Calculated properties

wurtzite ZnO, Mn at the Zn position (Mn_{Zn}), charge +2, spin 3/2, about Cs symmetry, nucleus: Zn with 4 O at 1.94 to 2.13 Å, 3.28 Å from the atom with the most spin, mean of 3 alike; HSE06 (remark: the isotropic part lacks core polarization); a_iso(⁶⁷Zn) 1.96 MHz; axial hyperfine parameter b(⁶⁷Zn) (where A∥ = a + 2b) 0.20 MHz
InGaZnO4 (P2/m), vacancy of In, Ga and Zn ordered in rows, charge 0, spin 1/2, on the In site with 6 O at a mean 2.19 Å, about C1 symmetry, nucleus: Zn with 5 O at 1.92 to 2.22 Å, 2.99 Å from the atom with the most spin; DD-PBE0 on HSE06 geometries (remark: the state is in doubt; the isotropic part lacks core polarization); a_iso(⁶⁷Zn) -4.76 MHz; axial hyperfine parameter b(⁶⁷Zn) (where A∥ = a + 2b) 0.49 MHz
c-Si, monovacancy neighboring a substitutional Zn impurity (V_{Si}–Zn_{Si}), charge -1, spin 1/2, about Cs symmetry, nucleus: Zn with 6 Si at 2.72 to 2.78 Å, part of the defect, 2.78 Å from the atom with the most spin; PBEsol on HSE06 geometries (remark: the isotropic part lacks core polarization); a_iso(⁶⁷Zn) -17.3 MHz; axial hyperfine parameter b(⁶⁷Zn) (where A∥ = a + 2b) 1.59 MHz